Computed values

HSE06 run on tetragonal ordered Zr₃In₀.₇₅Ga₀.₂₅ (No. 123), neutral In on the Zr site (site 2 of 5), 32 atoms per supercell finished: density of states within about 0.4 eV of the Fermi energy = 0.691 states/eV per atom
SOGGA run on Nb2CuC (P63/mmc), W substituting for Nb, 1 in 16 finished: density of states within about 0.4 eV of the Fermi energy = 0.651 states/eV per atom